Computed values

Formula & Symmetry & System & Method & Remark & Result \\
\hline
rearranged form of bare C54-TiSi2(001), after adsorbing 5.1 Cl per nm² & - & reaction 1/2 Cl2(g) → Cl(surface), 1.57 nm² cell & rev-vdW-DF2//r2SCAN+rVV10 & not checked against measurements; a rebuilt layer, which a real surface needn't reach & mean reaction energy (from zero up to this coverage) -2.68 eV; mean reaction energy (from 3.8 per nm² up to this coverage) -2.67 eV \\
intermetallic Hf$_{2}$Ni & I4/mcm, No. 140 & - & r2SCAN + Boltzmann transport with electron-phonon scattering & this method missed its lab check on Hall coefficients for a constant mean free path & ordinary weak-field Hall coefficient at 295 K (negative if electron-like) (field along a) 6.45 ×10⁻¹⁰ m³/C; ordinary weak-field Hall coefficient at 295 K (negative if electron-like) (field along c) 4.97 ×10⁻¹⁰ m³/C; ordinary weak-field Hall coefficient at 295 K (negative if electron-like) (averaged over directions) 5.96 ×10⁻¹⁰ m³/C; phonon-limited Hall mobility at 295 K (from the means over directions) 5.9 cm²/(V s) \\